First-principles data

alpha-quartz silica (P3_221), potassium interstitial (K_i), charge 0, spin 1/2, about C1 symmetry, nucleus: O with 2 Si at 1.60 to 1.75 Å and 1 K at 2.76 Å, 1.75 Å from the atom with the most spin by r2SCAN on HSE06 geometries (remark: this charge is never the stable one; in a test radical the isotropic part was over 25% off the all-electron value) -> ¹⁷O A_iso -121 MHz, ¹⁷O anisotropic HFCC A_aniso (A∥ = A_iso + 2A_aniso) -19.1 MHz
LaCl3(10-10), reaction La* + 3 Cl* + 2 NH3(g) → La vacancy + LaCl(NH2)2(g) + 2 HCl(g) at a top La atom (originally bonded to 8 Cl), 1.96 nm² cell by RPBE//r2SCAN+rVV10 (remark: r2SCAN+rVV10 missed its lab check on which materials etch) -> net reaction energy per atom removed 4.98 eV
nickel germanide (Pnma), structure type MnP, lattice parameters b < a < c, [001] tensile test under uniaxial stress conditions by r2SCAN -> strain energy at 8.1% tensile strain 26.7 meV per atom, strain energy at 8.5% tensile strain 28.5 meV per atom, strain energy at 8.8% tensile strain 30.2 meV per atom, strain energy at 9.1% tensile strain 31.9 meV per atom, strain energy at 9.4% tensile strain 27.9 meV per atom, strain energy at 10% tensile strain 28.5 meV per atom
SiH3N(CH3)2* → SiH2N(CH3)2* + H* on Cl-precovered, Si-terminated TaSi2(10-12) (7.9 Cl/nm²), in-plane cell area 1.53 nm² by harmonic transition-state theory on RPBE//rev-vdW-DF2 (remark: the surface itself rearranges; the layer rearranges into a higher form than its reference, and a lower one may exist; an adsorbed state may be short-lived; it may split as it lands; the layer has a lower arrangement that the search missed; may include a further rebuilding of the surface; may be too fast, as any rise to the separated fragments isn't counted; the reactant is unbound in this method, so this means little) -> log10 k_f(200 °C) in s⁻¹ 11.5, log10 k_f(300 °C) in s⁻¹ 11.9, log10 k_f(400 °C) in s⁻¹ 12.1
(0001) surface of InN, hydrogen-terminated away from the reaction site, reaction OH* + H* → H2O(g) (recombinative desorption) at two neighbouring top atoms (In-OH and In-H), θ(H) = 3/4, in-plane cell area 1.30 nm² by HSE06-D3(BJ)//r2SCAN+rVV10 (remark: not checked against measurements; a structure isn't fully relaxed; its electronic state is in doubt; the surface rearranged as it relaxed) -> pre-desorption reaction energy (to adsorbed products) 0.42 eV, E_des of the gaseous product 0.95 eV
an extra S atom in amorphous Ta2N, in one cell, at the highest saddle of the easiest endless path, with nearby atoms Ta 2.25, Ta 2.34, Ta 2.38, Ta 2.44, Ta 2.53, Ta 2.78 Å away, without zero-point energy by r2SCAN (remark: not checked against measurements; an unconverged hop may be higher; for H in metallic glasses such barriers are mostly above the measured ones; a learned potential made the glass) -> permeation activation energy (per atom, referenced to gas-phase triplet S2) 0.79 eV
gaseous W(C2Me2)(CO)4, name: (2-butyne)tetracarbonyltungsten by G0W0@ωB97X-D3(BJ)//ωB97X-D3(BJ) (remark: not checked against measurements) -> vertical ionization energy from occupied level 1 (counted from the HOMO, degenerate levels as one) 7.4 eV, vertical ionization energy from occupied level 2 (counted from the HOMO, degenerate levels as one) 8.0 eV, vertical ionization energy from occupied level 3 (counted from the HOMO, degenerate levels as one) 9.3 eV, vertical ionization energy from occupied level 4 (counted from the HOMO, degenerate levels as one) 10.4 eV, vertical ionization energy from occupied level 5 (counted from the HOMO, degenerate levels as one) 10.4 eV, vertical ionization energy from occupied level 6 (counted from the HOMO, degenerate levels as one) 14.1 eV
S diffusion along the coincidence interface of Cu(111) with two sheets of 2H-MoS2, lattices matched 19:12 by surface cells, in-plane rotation 6.6°, MoS2 lattice strained to fit by -0.2% and -0.2% by r2SCAN+rVV10 (remark: the same calculation in r2SCAN missed its lab check; an idealized interface) -> S_Cu–V_Cu pair migration barrier along [-101] 0.82 eV, S_Cu–V_Cu pair migration barrier along [1-21] 0.82 eV